Computed values

1. C₂₀H₁₈Br₄Cl₂I₂N₂O₂ (P1̄, #2): hybrid DFT (HSE06) calculated Eg 1.73 eV
2. YBS3O12 (C2/c): DFT (r2SCAN) calculated Eg 6.27 eV
3. CaPdO₃ (Cmcm, #63): hybrid DFT (HSE06) calculated Eg 2.50 eV
4. NaErCl₄ (P2/c, #13): hybrid DFT (HSE06) (remark: 4f levels left out) calculated Eg 6.24 eV
5. SrAu₅Si₂ (Immm, #71): DFT (r2SCAN) calculated Eg 0.00 eV
6. RhIrSb6 (C2/m): r2SCAN+rVV10 calculated Eg 0.00 eV
7. Fr3Na2F5 (I4/mmm): DFT (r2SCAN) calculated Eg 5.47 eV
8. BaSn(SO₄)₂ (P3̄, #147): hybrid DFT (HSE06) calculated Eg 5.10 eV